{"formula": "monoclinic Na2ZnGeO4", "sg": "#7", "case": "N_O defect (site 1 of 4), 1 in every 16 substituted", "xc": "HSE", "calculated largest gap near EF [eV]": 2.751, "calculated ε(lowest unoccupied) − ε(highest occupied) [eV]": 2.751, "cell spin magnetic moment [Bohr magnetons]": 1, "maximum site-projected spin moment [Bohr magnetons]": 0.664}
{"formula": "(110)-oriented tetragonal CdSn3Se4 surface", "sg": "#123", "case": "11.8-Å-thick slab", "xc": "HSE", "calculated electronic band gap [eV]": 0.67}
{"formula": "tetragonal titanium trialuminide", "sg": "#139", "case": "Pt_Al defect (site 4 of 5), 4.17% Pt doping", "xc": "r²SCAN", "cell length a [angstrom]": 3.866, "lattice constant c [angstrom]": 33.37, "doped-site bond distance d_avg, averaged over the 12 nearest neighbours [angstrom]": 2.769, "ΔV_atom/V_atom [%]": -0.066}
{"formula": "triclinic H8CdCuO4Cl4", "sg": "#2", "case": "F_Cl defect (2-fold site), 1 in every 12 substituted", "xc": "GGA-PBEsol", "cell length a [angstrom]": 3.986, "unit cell dimension b [angstrom]": 7.013, "lattice constant c [angstrom]": 8.271, "mean distance between the dopant and the closest atom [angstrom]": 1.926, "ΔV_atom/V_atom [%]": -1.512}
{"formula": "CdHg3S2Te2", "sg": "R3m", "case": "neutral Hg-on-Cd antisite, 32-atom cell", "xc": "optB88-vdW", "calculated ε(lowest unoccupied) − ε(highest occupied) [eV]": 0.000}
{"formula": "Pt3Al", "sg": "I4/mcm", "case": "Ta substituting for Al, 1 in 8", "xc": "GGA-PBEsol", "substitution energy E_sub [eV]": -0.54}
{"formula": "Sc2SnN", "case": "(11-20)-oriented slab, ~10 Å thick, indexed on the ordered crystal's axes", "xc": "vdW-DF3-opt2", "WF [eV]": 3.41}
{"formula": "(110)-oriented full-Heusler NbNi2Sn surface", "case": "6.5-Å-thick slab", "xc": "HSE", "WF [eV]": 4.70}
{"formula": "(110)-oriented tetragonal cadmium(II) selenide surface", "sg": "#136", "case": "7.9-Å-thick slab", "experiment": "bulk CdSe (phase not stated): band gap 1.8 eV (bulk value)", "xc": "HSE", "calculated electronic band gap [eV]": 2.40}
{"formula": "KLi2Sb", "case": "(010)-oriented slab, ~14 Å thick, indexed on the ordered crystal's axes", "xc": "HISS+SOC", "calculated electronic band gap [eV]": 1.73}
{"formula": "B1 burnt lime", "experiment": "shear modulus 80.59 GPa (lime, 298 K), Young's modulus 181 GPa (polycrystal, 273 K), C11 224 GPa (cubic), C12 61 GPa (rock-salt, single crystal, 300 K), C44 80.6 GPa (cubic), Poisson's ratio 0.21 (300 K, isotropic average from elastic moduli)", "xc": "rigid-ion Morse (force field)", "G_Hill [GPa]": 65.91, "modulus of elasticity (Hill average) [GPa]": 167.2, "elastic stiffness c11 [GPa]": 269.2, "elastic stiffness c12 [GPa]": 45.59, "elastic stiffness c44 [GPa]": 45.59, "Poisson's ratio (Voigt–Reuss–Hill average)": 0.268}
{"formula": "Pd5Si", "sg": "Cmcm", "case": "neutral Pd vacancy (next to 2 Si), 36-atom cell", "xc": "mBEEF", "DOS near EF (about ±0.4 eV) [states/eV per atom]": 0.658}
{"formula": "MgTi3N", "sg": "R-3m", "case": "Hf substituting for Ti, 1 in 21", "xc": "SG4", "DOS near EF (about ±0.4 eV) [states/eV per atom]": 0.740}
{"formula": "rhombohedral CoPt2Cu2", "sg": "#166", "xc": "EAM (force field)", "elastic stiffness c44 [GPa]": 43.35, "Poisson's ratio (Voigt–Reuss–Hill average)": 0.367, "isotropic aggregate VP [km/s]": 3.939, "polycrystalline transverse sound velocity [km/s]": 1.804, "Debye characteristic temperature from elastic data [K]": 259.6}
{"formula": "stannite-type Cu2CdGeTe4", "case": "Ni_Cd defect, 1 in every 4 substituted", "xc": "MACE-MPA-0 (machine-learned potential)", "substitution energy E_sub [eV]": 0.95}
{"formula": "monoclinic RhTeCl", "sg": "#12", "case": "atomically thin sheet, 1L", "xc": "DFT-LDA", "VBM depth below vacuum [eV]": 5.63}
{"formula": "(001)-oriented orthorhombic Fe3Ni4 surface", "sg": "#71", "case": "8.7-Å-thick slab", "xc": "GGA-PBEsol", "WF [eV]": 4.66}
{"formula": "(100)-oriented orthorhombic SrMgPtGa2 surface", "sg": "#44", "case": "6.5-Å-thick slab", "xc": "r2SCAN+SOC", "WF [eV]": 3.48}
{"formula": "TaCu3Zn2", "sg": "P4/mmm", "case": "neutral Cu-on-Ta antisite, 24-atom cell, from the pure elements", "xc": "HSE", "remark": "doubtful: it includes the strain energy of another functional's geometry", "ΔEf [eV]": 0.80}
{"formula": "cubic NbVF6", "sg": "#225", "case": "Mo_Nb defect, 1 in every 4 substituted", "xc": "GGA-PBEsol", "remark": "not the ground state; doubtful: the cell isn't fully relaxed", "substitution energy E_sub [eV]": 2.01}
{"formula": "NbMo2Se6", "sg": "Cm", "case": "sheet, 1 layer", "xc": "PBEsol+DMFT", "largest screened d-shell local moment in the paramagnetic phase [Bohr magnetons]": 0.239, "largest unscreened (instantaneous) d-shell local moment [Bohr magnetons]": 1.775, "quasiparticle mass renormalization": 1.160}
{"formula": "(100)-oriented orthorhombic Ba2HgAsBi surface", "sg": "#36", "case": "4.8-Å-thick slab", "xc": "GGA-PBEsol", "average nearest-neighbor distance ⟨dNN⟩ [angstrom]": 2.835, "distance between the top and bottom atomic planes of the slab [angstrom]": 5.578, "minimum atomic pair distance r_min [angstrom]": 2.609}
{"formula": "orthorhombic BaSrO4", "sg": "#65", "xc": "GGA-PBEsol", "calculated electronic band gap [eV]": 2.40}
{"formula": "serrabrancaite (H2MnPO5)", "case": "S_O defect (next to 1 P), 1 in every 20 substituted", "xc": "GGA-PBEsol", "remark": "not the ground state", "cell spin magnetic moment [Bohr magnetons]": 16, "maximum site-projected spin moment [Bohr magnetons]": 3.347}
{"formula": "(100)-oriented tetragonal Pt8In surface", "sg": "#139", "case": "12.6-Å-thick slab", "xc": "r²SCAN", "average nearest-neighbor distance ⟨dNN⟩ [angstrom]": 2.736, "distance between the top and bottom atomic planes of the slab [angstrom]": 11.04, "minimum atomic pair distance r_min [angstrom]": 2.707}
{"formula": "tetragonal Zr4GaSb", "sg": "#124", "xc": "AM05", "DOS near EF (about ±0.4 eV) [states/eV per atom]": 0.716}
{"formula": "monoclinic Ti2HgBr4", "sg": "#12", "case": "Hg_Ti^0 defect, cell size N_atoms = 28", "xc": "AM05", "remark": "doubtful: a missing or small moment may come from starting with too little spin, or none", "cell spin magnetic moment [Bohr magnetons]": 0.000, "maximum site-projected spin moment [Bohr magnetons]": 0.000}
{"formula": "(11-20)-oriented rhombohedral TaMoN surface", "sg": "#160", "case": "4.4-Å-thick slab", "xc": "r²SCAN", "calculated electronic band gap [eV]": 0.00}
{"formula": "orthorhombic Ga8PAs7", "sg": "#42", "case": "As_Ga^0 defect (site 2 of 4), 32-atom supercell, referenced to the pure elements", "xc": "rSCAN", "remark": "doubtful: it includes the strain energy of another functional's geometry", "ΔEf [eV]": 2.50}
{"formula": "BiRhBr6", "case": "V_Rh^0 defect in a sheet, cell size N_atoms = 32", "xc": "HSE03", "VBM depth below vacuum [eV]": 7.23}
{"formula": "trigonal zinc orthosilicate", "sg": "#164", "case": "N_O defect (4-fold site), 12.5% N doping", "experiment": "undoped Zn2SiO4 (willemite, R-3): band gap 5.4 eV", "xc": "HSE12", "calculated largest gap near EF [eV]": 3.467, "calculated ε(lowest unoccupied) − ε(highest occupied) [eV]": 0.000, "cell spin magnetic moment [Bohr magnetons]": 1, "maximum site-projected spin moment [Bohr magnetons]": 0.495}
{"formula": "monoclinic Ti4VGe3", "sg": "#15", "case": "Mo_V defect, 1 in every 4 substituted", "xc": "r2SCAN+rVV10", "substitution energy E_sub [eV]": 0.18}